Relaxed structures from a DFT study of these cases:
- an As vacancy with added N near the interface of Al2O3 on As-terminated GaAs(001)
- an As vacancy near the interface of Al2O3 on As-terminated GaAs(001)

They can include metastable forms and reference structures, such as a clean host or a free molecule. Learned potentials proposed many of the starting structures, and made any amorphous part.

A periodic cell (Al56As55Ga48H4NO78, charge +1, net moment 1 μB), relaxed in HSE06:
242
Lattice="11.3358 0 0 0 11.3358 0 -0.0883 -0.3394 31.3893" pbc="T T T"
As 9.623 3.466 0.015
As 3.624 3.533 0.25
As 1.097 6.511 0.254
As 7.532 7.308 0.328
As 0.852 0.386 0.38
H 0.027 5.453 0.476
As 10.315 10.025 0.554
As 4.837 10.143 0.742
As 6.53 0.569 0.937
Ga 8.55 5.26 1.382
Ga 11.132 2.508 1.619
Ga 2.673 5.256 1.689
Ga 5.344 2.665 1.76
Ga 0.003 8.04 1.802
Ga 5.863 8.147 1.877
Ga 2.724 10.993 1.892
Ga 8.542 10.916 2.085
As 7.041 3.951 3.01
As 4.194 6.717 3.062
As 9.797 6.653 3.125
As 1.283 3.828 3.159
As 4.085 1.144 3.291
As 9.902 1.142 3.3
As 1.395 9.46 3.255
As 7.1 9.511 3.461
Ga 5.601 5.294 4.505
Ga 8.36 2.538 4.584
Ga 11.22 5.262 4.566
Ga 2.814 8.04 4.629
Ga 11.287 10.939 4.642
Ga 2.659 2.507 4.697
Ga 8.495 8.005 4.73
Ga 5.552 11.005 4.671
As 6.995 1.085 6.046
As 4.171 3.916 6.02
As 1.336 6.65 6.021
As 1.314 1.019 6.106
As 9.796 3.891 6.05
As 6.966 6.643 6.073
As 4.153 9.529 6.059
As 9.883 9.511 6.076
Ga 8.412 10.947 7.44
Ga 11.191 2.436 7.469
Ga 5.555 2.479 7.453
Ga 2.74 5.276 7.475
Ga 8.382 5.253 7.505
Ga 5.568 8.111 7.468
Ga 11.289 8.079 7.467
Ga 2.735 10.928 7.506
As 4.165 1.039 8.891
As 9.797 1.013 8.914
As 1.296 3.848 8.885
As 6.964 3.838 8.934
As 4.131 6.713 8.911
As 9.821 6.692 8.886
As 1.32 9.492 8.928
As 6.995 9.528 8.877
Ga 2.711 2.429 10.298
Ga 8.369 2.403 10.349
Ga 11.196 5.246 10.305
Ga 5.554 5.299 10.308
Ga 8.401 8.102 10.301
Ga 11.199 10.892 10.315
Ga 5.59 10.956 10.296
Ga 2.714 8.091 10.374
As 1.299 0.972 11.697
As 4.121 3.89 11.708
As 7.002 6.682 11.747
As 4.179 9.545 11.727
As 7.005 0.955 11.814
As 9.746 3.871 11.758
As 1.231 6.661 11.772
As 9.758 9.503 11.787
Ga 11.157 2.363 13.046
Ga 5.572 2.482 13.07
Ga 5.638 8.164 13.118
Ga 2.753 10.946 13.136
Ga 2.654 5.235 13.155
Ga 11.084 8.021 13.207
Ga 8.358 5.287 13.258
Ga 8.381 10.842 13.332
As 4.155 1.137 14.489
As 1.227 3.71 14.478
As 4.15 6.789 14.473
As 1.297 9.434 14.461
As 9.817 1.038 14.617
As 6.945 3.798 14.659
As 9.698 6.675 14.81
As 6.939 9.375 14.825
Ga 5.144 5.014 15.743
Ga 11.084 4.982 15.939
Ga 0.072 10.979 15.864
Ga 5.542 11.082 15.913
Ga 2.673 2.42 15.988
Ga 2.725 8.133 15.959
Ga 8.43 2.421 16.151
Ga 8.142 7.826 16.546
As 1.81 6.02 17.012
As 9.822 9.618 17.127
As 3.6 10.176 17.172
As 1.78 0.552 17.426
As 3.576 4.31 17.434
As 6.985 0.935 17.531
As 9.877 3.713 17.584
H 5.965 2.043 17.793
N 7.389 6.84 18.034
H 1.39 6.283 18.44
Al 8.56 5.505 18.627
Al 10.112 9.886 19.478
Al 4.309 10.288 19.49
Al 6.575 7.404 19.585
O 9.808 6.189 19.676
O 5.172 8.74 19.869
O 10.995 8.377 19.961
O 5.363 0.321 20.087
O 8.487 10.234 20.063
O 2.784 2.026 20.241
O 8.14 4.517 20.177
O 2.335 7.53 20.203
O 2.652 10.359 20.18
Al 7.323 0.181 20.303
Al 1.543 0.62 20.42
O 5.527 3.28 20.398
O 5.246 6.279 20.352
Al 1.288 9.111 20.392
O 0.142 10.701 20.399
O 8.29 1.681 20.509
Al 4.496 1.83 20.579
O 0.319 2.011 20.584
O 0.425 4.688 20.599
Al 4.071 7.576 20.632
Al 7.299 3.158 20.8
O 2.923 4.726 20.778
Al 1.633 5.956 20.775
O 7.819 7.823 20.784
Al 1.591 3.317 20.93
Al 9.932 4.829 20.87
Al 9.667 7.477 20.922
Al 4.678 4.752 21.109
Al 10.036 1.72 21.251
Al 7.931 9.267 21.88
O 9.716 3.33 22.002
O 9.681 8.977 22.113
O 7.282 10.958 22.1
O 9.815 6.107 22.157
O 1.144 9.101 22.158
O 1.833 0.666 22.273
O 4.451 1.735 22.341
O 3.869 7.764 22.371
Al 11.018 10.186 22.375
O 10.21 0.461 22.459
O 1.414 6.417 22.487
O 7.06 2.942 22.571
O 4.915 4.582 22.828
O 1.536 3.489 22.866
O 4.206 10.279 22.922
Al 3.462 0.422 23.017
Al 2.175 7.957 22.981
O 6.748 8.578 23.172
Al 5.006 8.85 23.255
Al 5.508 2.643 23.43
Al 8.623 3.109 23.383
Al 1.406 1.846 23.559
Al 7.583 0.269 23.738
Al 1.367 5.108 23.683
Al 9.595 5.975 23.88
O 8.706 1.595 24.196
O -0.053 10.395 24.167
O 6.08 0.974 24.347
O 8.546 4.551 24.34
O 8.813 7.436 24.435
Al 10.114 0.459 24.522
O 2.794 1.167 24.483
O 8.728 10.458 24.54
O 0.027 1.852 24.596
Al 4.659 5.093 24.57
O 11.156 5.407 24.629
O 2.819 5.642 24.567
O 2.134 8.525 24.637
Al 6.796 7.7 24.813
O 5.006 3.357 24.926
O 4.982 8.271 24.918
O 6.341 5.969 25.006
Al 9.171 8.927 25.326
Al 0.845 9.554 25.367
Al 7.551 4.92 25.815
Al 3.539 9.037 25.79
O 4.304 10.632 25.916
Al 5.662 0.402 25.978
Al 2.909 0.574 26.169
O 7.631 8.55 26.25
O 10.79 8.791 26.256
Al 0.042 2.023 26.38
Al 2.785 6.062 26.358
O 1.977 10.367 26.374
O 10.36 0.557 26.477
O 4.199 5.067 26.462
Al 10.874 5.151 26.469
O 9.038 5.648 26.584
Al 4.782 3.417 26.707
O 4.508 1.546 26.819
O 1.764 1.893 26.808
O 7.03 0.084 26.913
O 10.669 3.499 26.948
O 6.604 3.863 26.94
O 1.191 5.641 26.94
O 3.216 7.711 26.945
Al 7.765 8.429 27.978
Al 11.17 8.717 28.078
Al 10.379 0.352 28.246
O 3.805 3.177 28.405
Al 8.877 5.677 28.362
O 7.475 6.768 28.487
Al 6.984 0.158 28.626
Al 1.78 2.389 28.553
O 10.596 5.538 28.63
O 9.463 8.638 28.588
O 0.236 10.373 28.641
Al 4.491 1.422 28.729
O -0.08 1.802 28.701
Al 6.854 3.597 28.715
O 1.085 7.646 28.658
Al 3.002 7.736 28.739
O 8.522 4.051 28.857
Al 1.093 5.766 28.876
O 5.184 -0.218 28.989
O 6.279 1.953 28.971
Al 10.595 3.564 29.04
O 8.853 0.056 29.084
O 2.705 0.915 29.063
O 1.111 3.924 29.124
O 2.953 5.929 29.066
O 7.174 9.57 29.206
O 4.882 7.827 29.272
O 5.7 4.885 29.378
O 2.97 9.456 29.36
Al 1.782 10.776 29.547
Al 3.943 4.513 29.62
Al 6.141 6.598 29.724
Al 4.773 9.576 29.734
Al 8.861 9.776 29.917
H 6.823 0.405 30.872

A periodic cell (Al56As55Ga48H4NO78), relaxed in HSE06:
242
Lattice="11.3358 0 0 0 11.3358 0 -0.0883 -0.3394 31.3893" pbc="T T T"
As 9.624 3.468 0.019
As 3.627 3.541 0.246
As 1.102 6.517 0.254
As 7.529 7.305 0.325
As 0.852 0.384 0.377
H 0.031 5.459 0.47
As 10.314 10.024 0.55
As 4.836 10.142 0.738
As 6.529 0.569 0.934
Ga 8.549 5.261 1.387
Ga 11.132 2.509 1.623
Ga 2.674 5.258 1.69
Ga 5.343 2.667 1.76
Ga 0.004 8.04 1.805
Ga 5.861 8.147 1.877
Ga 2.723 10.993 1.893
Ga 8.541 10.916 2.083
As 7.04 3.951 3.014
As 4.194 6.718 3.065
As 9.798 6.654 3.128
As 1.284 3.829 3.16
As 4.084 1.144 3.29
As 9.901 1.142 3.3
As 1.395 9.461 3.258
As 7.099 9.512 3.458
Ga 5.601 5.295 4.513
Ga 8.36 2.538 4.592
Ga 11.221 5.262 4.573
Ga 2.814 8.041 4.636
Ga 11.286 10.94 4.648
Ga 2.659 2.507 4.702
Ga 8.494 8.008 4.735
Ga 5.553 11.006 4.677
As 4.172 3.917 6.022
As 1.336 6.65 6.025
As 1.315 1.019 6.109
As 6.996 1.085 6.051
As 9.797 3.891 6.055
As 6.968 6.645 6.075
As 4.155 9.529 6.063
As 9.88 9.514 6.08
Ga 11.193 2.434 7.481
Ga 5.556 2.481 7.463
Ga 2.742 5.276 7.486
Ga 8.384 5.256 7.514
Ga 5.57 8.112 7.48
Ga 11.287 8.081 7.473
Ga 2.736 10.928 7.516
Ga 8.411 10.949 7.457
As 4.166 1.039 8.895
As 9.799 1.014 8.925
As 1.299 3.845 8.89
As 6.966 3.84 8.937
As 4.135 6.712 8.917
As 9.822 6.697 8.889
As 1.318 9.493 8.93
As 6.995 9.528 8.89
Ga 2.714 2.426 10.313
Ga 11.198 5.25 10.311
Ga 5.561 5.299 10.324
Ga 8.407 8.104 10.323
Ga 11.2 10.887 10.335
Ga 5.587 10.958 10.315
Ga 8.37 2.409 10.366
Ga 2.712 8.09 10.381
As 1.299 0.973 11.708
As 4.125 3.887 11.715
As 4.161 9.548 11.73
As 7.011 0.956 11.819
As 9.745 3.889 11.76
As 1.236 6.658 11.774
As 7.002 6.685 11.76
As 9.763 9.503 11.804
Ga 11.143 2.368 13.048
Ga 5.577 2.479 13.087
Ga 5.639 8.188 13.123
Ga 2.658 5.234 13.168
Ga 11.092 8.009 13.227
Ga 2.737 10.937 13.168
Ga 8.371 5.306 13.292
Ga 8.381 10.851 13.363
As 4.167 1.122 14.502
As 1.238 3.696 14.479
As 4.16 6.783 14.471
As 1.287 9.42 14.495
As 9.86 1.03 14.621
As 6.965 3.784 14.67
As 9.716 6.689 14.841
As 6.958 9.352 14.815
Ga 5.161 5.004 15.737
Ga 11.096 4.975 15.935
Ga 5.577 11.059 15.912
Ga 2.673 2.391 15.998
Ga 2.733 8.116 15.967
Ga -0.008 10.857 15.953
Ga 8.448 2.378 16.167
Ga 8.278 7.932 16.655
As 1.827 5.996 17.015
As 9.425 10.052 17.176
As 3.609 10.165 17.162
As 1.769 0.521 17.425
As 3.599 4.285 17.428
As 6.953 0.954 17.564
As 9.883 3.711 17.584
H 5.865 2.047 17.749
N 7.415 6.853 18.041
H 1.403 6.246 18.447
Al 8.568 5.508 18.618
Al 10.09 9.887 19.418
Al 4.304 10.28 19.474
Al 6.592 7.4 19.584
O 9.819 6.183 19.674
O 10.981 8.385 19.943
O 5.178 8.74 19.869
O 5.341 0.31 20.094
O 8.476 10.203 20.146
O 2.782 2.029 20.232
O 8.146 4.512 20.175
O 2.335 7.529 20.194
O 2.648 10.348 20.174
Al 7.315 0.18 20.281
O 5.247 6.276 20.344
Al 1.537 0.613 20.382
O 5.528 3.277 20.398
Al 1.272 9.111 20.373
O 0.128 10.698 20.401
O 8.294 1.675 20.511
Al 4.492 1.828 20.563
O 0.318 2.009 20.574
O 0.429 4.682 20.594
Al 4.073 7.575 20.615
Al 7.301 3.152 20.787
O 2.925 4.724 20.769
Al 1.635 5.954 20.755
O 7.821 7.802 20.801
Al 1.592 3.312 20.914
Al 9.935 4.822 20.857
Al 9.667 7.478 20.915
Al 4.68 4.751 21.096
Al 10.035 1.713 21.237
Al 7.947 9.293 21.843
O 9.723 3.324 21.997
O 9.824 6.099 22.149
O 9.686 8.959 22.137
O 1.144 9.098 22.143
O 7.255 10.975 22.107
O 1.832 0.666 22.253
O 4.449 1.733 22.332
Al 11.014 10.183 22.345
O 3.878 7.764 22.358
O 10.206 0.463 22.46
O 1.425 6.415 22.473
O 7.059 2.946 22.565
O 4.913 4.583 22.82
O 1.539 3.487 22.855
Al 3.454 0.422 22.999
Al 2.181 7.961 22.957
O 4.183 10.27 22.962
O 6.758 8.588 23.167
Al 5.016 8.849 23.241
Al 5.505 2.644 23.418
Al 8.623 3.107 23.37
Al 1.403 1.842 23.536
Al 7.576 0.274 23.732
Al 1.372 5.106 23.661
Al 9.598 5.972 23.864
O -0.052 10.393 24.148
O 8.703 1.598 24.195
O 8.554 4.547 24.336
O 6.077 0.981 24.35
O 8.813 7.423 24.437
Al 10.113 0.457 24.489
O 2.788 1.166 24.472
O 8.727 10.465 24.538
O 0.027 1.852 24.578
Al 4.66 5.094 24.558
O 11.161 5.402 24.616
O 2.818 5.633 24.561
O 2.135 8.513 24.622
Al 6.803 7.699 24.795
O 5.004 3.359 24.918
O 4.985 8.263 24.906
O 6.346 5.967 24.999
Al 9.174 8.928 25.304
Al 0.846 9.549 25.342
Al 7.557 4.921 25.805
Al 3.543 9.031 25.768
O 4.303 10.627 25.926
Al 5.659 0.4 25.973
Al 2.905 0.568 26.154
O 7.636 8.552 26.239
O 10.793 8.79 26.241
Al 2.782 6.06 26.345
Al 0.044 2.022 26.354
Al 10.878 5.142 26.444
O 1.97 10.364 26.356
O 10.364 0.563 26.473
O 4.199 5.069 26.458
O 9.048 5.64 26.584
Al 4.782 3.418 26.696
O 4.505 1.547 26.812
O 1.759 1.885 26.805
O 7.026 0.084 26.91
O 10.681 3.495 26.942
O 6.607 3.864 26.932
O 1.186 5.644 26.935
O 3.215 7.711 26.933
Al 7.773 8.431 27.965
Al 11.175 8.725 28.058
Al 10.382 0.361 28.238
O 3.812 3.179 28.398
Al 8.883 5.673 28.36
Al 1.769 2.382 28.549
O 7.484 6.771 28.483
Al 6.984 0.158 28.622
O 1.084 7.649 28.648
O 9.47 8.643 28.577
O 0.238 10.378 28.633
Al 4.49 1.423 28.719
O -0.08 1.805 28.72
Al 6.853 3.598 28.707
O 10.596 5.53 28.655
Al 3.001 7.738 28.725
O 8.521 4.048 28.856
Al 1.091 5.768 28.868
O 5.185 -0.216 28.989
O 6.279 1.954 28.966
O 8.856 0.061 29.078
O 2.705 0.917 29.062
Al 10.601 3.569 29.051
O 1.12 3.925 29.121
O 2.952 5.933 29.06
O 7.181 9.57 29.196
O 4.884 7.83 29.263
O 5.701 4.889 29.369
O 2.968 9.456 29.354
Al 1.782 10.777 29.544
Al 3.943 4.515 29.61
Al 6.145 6.601 29.715
Al 4.769 9.577 29.729
Al 8.869 9.779 29.905
H 6.823 0.405 30.87

A periodic cell (Al56As55Ga48H4NO78, charge +2), relaxed in HSE06:
242
Lattice="11.3358 0 0 0 11.3358 0 -0.0883 -0.3394 31.3893" pbc="T T T"
As 3.579 3.557 0.251
As 10.287 4.298 0.259
As 0.852 6.314 0.326
As 7.482 7.378 0.349
As 0.824 0.397 0.378
As 10.286 10.034 0.559
As 4.788 10.162 0.724
As 6.485 0.572 0.938
H 0.122 5.102 1.242
Ga 8.413 5.492 1.642
Ga 11.284 2.474 1.755
Ga 5.284 2.656 1.768
Ga 2.694 5.21 1.781
Ga 11.226 8.041 1.861
Ga 5.803 8.2 1.897
Ga 2.696 11.006 1.912
Ga 8.495 10.913 2.09
As 6.991 3.944 3.025
As 4.151 6.761 3.083
As 1.369 9.448 3.246
As 4.06 1.145 3.32
As 9.842 1.178 3.28
As 1.326 3.83 3.294
As 9.762 6.727 3.294
As 7.063 9.532 3.487
Ga 5.565 5.325 4.541
Ga 8.336 2.571 4.637
Ga 11.265 10.96 4.639
Ga 11.208 5.27 4.673
Ga 2.779 8.065 4.682
Ga 5.533 11.024 4.717
Ga 2.696 2.483 4.811
Ga 8.431 8.087 4.854
As 1.283 1.012 6.133
As 6.978 1.106 6.073
As 4.179 3.941 6.068
As 9.77 3.898 6.099
As 1.324 6.675 6.069
As 6.925 6.658 6.113
As 4.13 9.546 6.086
As 9.869 9.575 6.117
Ga 11.175 2.436 7.525
Ga 5.555 2.499 7.513
Ga 2.73 5.292 7.535
Ga 5.533 8.127 7.526
Ga 11.264 8.111 7.513
Ga 8.393 10.986 7.508
Ga 8.354 5.273 7.559
Ga 2.711 10.932 7.556
As 4.148 1.051 8.908
As 1.285 3.853 8.909
As 9.801 6.716 8.905
As 6.976 9.543 8.905
As 9.783 1.033 8.965
As 6.956 3.854 8.975
As 4.115 6.726 8.954
As 1.302 9.503 8.961
Ga 2.702 2.435 10.341
Ga 11.182 5.263 10.332
Ga 8.385 8.118 10.349
Ga 5.569 10.972 10.34
Ga 8.358 2.425 10.411
Ga 5.546 5.312 10.359
Ga 2.691 8.1 10.422
Ga 11.185 10.896 10.371
As 1.29 0.982 11.724
As 4.112 3.895 11.731
As 4.148 9.56 11.745
As 6.994 0.965 11.836
As 9.736 3.905 11.779
As 1.22 6.662 11.791
As 6.989 6.696 11.778
As 9.747 9.509 11.818
Ga 11.135 2.379 13.062
Ga 5.566 2.49 13.107
Ga 5.623 8.197 13.138
Ga 2.647 5.24 13.187
Ga 11.077 8.015 13.242
Ga 2.727 10.947 13.189
Ga 8.359 5.315 13.313
Ga 8.367 10.856 13.379
As 4.159 1.13 14.514
As 1.235 3.697 14.488
As 4.151 6.785 14.479
As 1.278 9.422 14.496
As 9.852 1.032 14.62
As 6.957 3.79 14.683
As 9.711 6.691 14.848
As 6.95 9.354 14.818
Ga 5.158 5.014 15.753
Ga 11.091 4.973 15.939
Ga 5.57 11.058 15.911
Ga 2.667 2.397 16.014
Ga 2.719 8.115 15.97
Ga -0.018 10.857 15.952
Ga 8.445 2.373 16.169
Ga 8.278 7.93 16.647
As 1.814 5.998 17.018
As 3.599 10.161 17.145
As 9.408 10.058 17.16
As 1.761 0.515 17.424
As 3.589 4.292 17.436
As 6.949 0.95 17.56
As 9.889 3.693 17.578
H 5.859 2.041 17.752
N 7.409 6.838 18.012
H 1.375 6.249 18.446
Al 8.564 5.494 18.584
Al 10.1 9.876 19.389
Al 4.311 10.261 19.446
O 9.822 6.173 19.629
Al 6.596 7.385 19.558
O 5.188 8.725 19.846
O 10.992 8.374 19.918
O 5.346 0.285 20.076
O 8.148 4.5 20.146
O 8.491 10.188 20.131
Al 7.322 0.163 20.242
O 2.793 2.015 20.207
O 2.35 7.524 20.17
O 2.662 10.335 20.16
Al 1.549 0.597 20.345
O 5.257 6.258 20.322
Al 1.287 9.098 20.347
O 5.534 3.253 20.365
O 0.135 10.683 20.384
O 8.307 1.654 20.485
Al 4.501 1.804 20.533
O 0.331 1.99 20.549
O 0.437 4.669 20.556
Al 4.086 7.558 20.59
Al 7.309 3.132 20.744
O 2.93 4.713 20.739
Al 1.641 5.946 20.704
Al 9.942 4.805 20.804
O 7.824 7.788 20.776
Al 1.601 3.301 20.865
Al 9.671 7.464 20.871
Al 4.685 4.727 21.05
Al 10.046 1.694 21.2
Al 7.957 9.28 21.809
O 9.739 3.308 21.961
O 9.832 6.084 22.098
O 9.691 8.936 22.118
O 1.158 9.088 22.121
O 7.252 10.955 22.081
O 1.846 0.644 22.228
O 4.463 1.706 22.307
O 3.896 7.75 22.337
Al 11.021 10.157 22.304
O 10.216 0.444 22.436
O 1.434 6.409 22.428
O 7.069 2.928 22.526
O 1.55 3.474 22.818
O 4.917 4.538 22.782
Al 2.197 7.95 22.922
Al 3.463 0.407 22.977
O 4.149 10.237 23.043
O 6.768 8.574 23.156
Al 5.027 8.828 23.228
Al 8.632 3.091 23.32
Al 5.514 2.645 23.374
Al 1.417 1.831 23.485
Al 1.388 5.094 23.594
Al 7.572 0.263 23.697
Al 9.599 5.963 23.8
O -0.067 10.353 24.125
O 8.708 1.587 24.161
O 6.08 0.968 24.332
O 8.565 4.533 24.292
Al 10.112 0.436 24.409
O 8.827 7.399 24.427
O 2.798 1.173 24.452
O 0.04 1.82 24.53
Al 4.681 5.079 24.503
O 2.845 5.612 24.501
O 8.724 10.458 24.52
O 11.169 5.394 24.56
O 2.139 8.46 24.61
Al 6.815 7.69 24.775
O 5.081 3.367 24.903
O 4.996 8.248 24.904
O 6.346 5.955 24.967
Al 9.19 8.92 25.268
Al 0.853 9.513 25.303
Al 7.557 4.899 25.744
Al 3.553 9.03 25.739
Al 5.676 0.398 25.952
O 4.315 10.624 25.957
Al 2.913 0.544 26.116
O 7.66 8.528 26.231
O 10.807 8.77 26.235
Al 0.067 1.99 26.28
Al 2.8 6.081 26.25
O 1.977 10.338 26.314
O 4.185 5.054 26.444
Al 10.886 5.155 26.352
O 10.372 0.57 26.478
O 9.039 5.582 26.562
Al 4.81 3.422 26.668
O 4.528 1.561 26.803
O 1.756 1.842 26.807
O 7.039 0.092 26.903
O 10.732 3.492 26.88
O 6.64 3.881 26.945
O 1.202 5.668 26.862
O 3.219 7.703 26.923
Al 7.802 8.409 27.951
Al 11.192 8.728 28.04
Al 10.386 0.376 28.233
Al 8.891 5.628 28.328
O 3.809 3.169 28.414
Al 1.826 2.384 28.524
O 7.523 6.745 28.509
Al 6.998 0.14 28.607
O 10.618 5.516 28.558
O 9.492 8.642 28.58
O 0.25 10.387 28.633
Al 4.514 1.414 28.692
Al 6.893 3.581 28.697
Al 1.114 5.755 28.741
O 1.081 7.629 28.673
Al 3.015 7.729 28.71
O 11.216 1.836 28.771
Al 10.659 3.589 28.797
O 8.608 3.977 28.913
O 5.202 -0.221 28.987
O 6.305 1.95 28.98
O 1.141 3.934 29.018
O 8.863 0.073 29.098
O 2.723 0.914 29.074
O 2.93 5.941 29.134
O 7.198 9.554 29.18
O 4.897 7.819 29.257
O 2.971 9.446 29.349
O 5.729 4.87 29.386
Al 1.795 10.778 29.526
Al 3.955 4.513 29.613
Al 6.157 6.593 29.712
Al 4.776 9.57 29.711
Al 8.878 9.776 29.888
H 6.777 0.409 30.873
